First-principles data

According to HSE06 hybrid DFT, a two-dimensional structure of SiC (P6̄m2) (3L) has a calculated minimum direct band gap of 2.888 eV. In experiments on bulk SiC (cubic, F-43m), the smallest direct gap is 6.0 eV (300 K). According to DFT (PBEsol), wurtzite ZnS (P6₃mc) has a calculated minimum direct band gap of 1.935 eV. In the lab, it shows a band gap of 3.91 eV (2H, 2 K, gap at Gamma).